First-principles data

According to HSE06 without spin-orbit coupling, at 300 K, InSiAsS in R3m, no. 160 (carriers: electrons) has a density-of-states mass of the electrons in HSE06 without spin-orbit coupling of 1.76 mₑ.